Calculated properties

At the ωB97M-V//r²SCAN+rVV10 level, the reaction O-VO(OiPr)2* → O-VO(OH)(OiPr)* + MeCH=CH2 (alkene elimination; following O-H* + VO(OiPr)3 → O-VO(OiPr)2* + iPrOH; the grafted V is bonded to one O of the surface) on α-cristobalite SiO2(101) with 4.9 single Si-OH groups per nm² (1.63 nm² cell) (remark: not checked against measurements) shows an E_a of 1.89 eV and a backward barrier from the adsorbed products of 1.13 eV.